Calculated properties

PBEsol on HSE06 geometries run on wurtzite gallium nitride (space group No. 186), complex formed by In substituting for Ga and Mn substituting for Ga, charge -1, spin 5/2, about Cs symmetry, nucleus: In with 4 N at 2.08 to 2.11 Å, part of the defect, 3.21 Å from the atom with the most spin finished: indium-115 quadrupole coupling constant eQV_zz/h = -69.1 MHz, Voronoi spin population of the atom = 0.011 electrons
r2SCAN on HSE06 geometries run on monoclinic InGaZnO4 (IGZO) (space group No. 10), complex formed by Hf substituting for In and Li substituting for Zn, Ga and Zn ordered in rows, charge +1, spin 1/2, on the In site with 6 O at a mean 2.19 Å, about C1 symmetry, nucleus: In with 6 O at 2.16 to 2.23 Å, 4.63 Å from the atom with the most spin finished: indium-115 quadrupole coupling constant eQV_zz/h = 188 MHz, Voronoi spin population of the atom = 0.000 electrons
PBEsol on HSE06 geometries run on rutile tin dioxide (space group No. 136), In substituting for Sn, charge 0, spin 1/2, about Cs symmetry, nucleus: In with 6 O at 2.09 to 2.29 Å, part of the defect, 2.29 Å from the atom with the most spin finished: indium-115 quadrupole coupling constant eQV_zz/h = 132 MHz, Voronoi spin population of the atom = -0.004 electrons
DD-PBE0 on HSE06 geometries run on bixbyite In2O3 (space group Ia-3), Hf on In's site next to interstitial O, charge 0, spin 1/2, on the In site with 6 O at a mean 2.19 Å, about C1 symmetry, nucleus: In with 6 O at 2.10 to 2.23 Å, 2.1 Å from the atom with the most spin (remark: this charge is never the stable one) finished: indium-115 quadrupole coupling constant eQV_zz/h = 187 MHz, Voronoi spin population of the atom = -0.006 electrons